Simulation summary

We ran RPBE on r²SCAN geometries on a vanadium dopant on an Al site in tetragonal titanium trialuminide in I4/mmm, #139 (the lowest of the inequivalent sites, rich limits set by the pure elements or spontaneous vacancies, ignoring other compounds) (remark: not checked against measurements) and found that its solution energy of V under Ti-rich conditions, relative to bulk V is 0.25 eV and its solution energy of V under Al-rich conditions, relative to bulk V is 0.77 eV.
We ran r2SCAN on a Zn dopant on a N site in hexagonal tantalum mononitride in P$\bar{6}$m2, #187 (remark: not checked against measurements; may not be converged with the cell's size) and found that its dissolution energy of Zn with bulk Zn and N$_{2}$ as reference states is 9.58 eV.
We ran r2SCAN on Al on Ta's site in Ta4N3 in I4/mmm (vacancy-ordered rock-salt structure, the lowest of the inequivalent sites) (remark: not checked against measurements; the ideal crystal is unstable in this method) and found that its Al impurity formation energy, referenced to bulk Al and bulk Ta is 0.78 eV.
When interstitial Na in hexagonal vanadium mononitride in P$\bar{6}$m2, #187 is calculated with PBEsol on r²SCAN geometries (remark: not checked against measurements; a structure wasn't relaxed in its final electronic state), the E$_{sol}$(Na) vs. bulk Na is 11.93 eV.
We ran RPBE on r²SCAN geometries on interstitial Os in hexagonal titanium diboride in P6/mmm, #191 (remark: not checked against measurements; may not be converged with the cell's size; it pushes an atom of B off its site) and found that its E$_{sol}$(Os) vs. bulk Os is 11.13 eV.
When one NH3 molecule in a-SiOₓ (x = 1.75, Si$_{40}$O$_{70}$ model) (at one cell's lowest site, centred 2.49 Å from the nearest atom of the undisturbed glass, closest contact H to O 2.21 Å) is calculated with r²SCAN+rVV10 (remark: not checked against measurements; the glass is a bond-switching model), the dissolution energy (referenced to the free gas, negative if favorable) is -0.69 eV and the change in zero-point energy on dissolution is 0.12 eV.
We ran r²SCAN+rVV10 on rescaled r²SCAN geometries on interstitial N in WSi2 in I4/mmm (most stable site, N next to 2 Si and 2 W, N taken from N2 gas) (remark: not checked against measurements) and found that its solution energy without ZPE correction is 3.12 eV and its energy of solution corrected for zero-point vibrations using r2SCAN frequencies is 3.16 eV.
We ran r2SCAN on an Os dopant on an O site in tetragonal iridium dioxide in P4$_{2}$/mnm, #136 (remark: not checked against measurements) and found that its dissolution energy of Os with bulk Os and O$_{2}$ as reference states is 7.31 eV.